First-principles data

[DFT-PBEsol] PtSiS (P213): net magnetic moment = 0.00 μB/atom
[r²SCAN+rVV10] Cs2Ba3Ag3Au15 (No. 160): net magnetic moment = 0.00 μB/atom
[DFT (r2SCAN)] Ba2Au7Pb12 (P-3): net magnetic moment = 0.00 μB/atom
[r²SCAN+rVV10] GeTaSe2 (No. 187): net magnetic moment = 0.00 μB/atom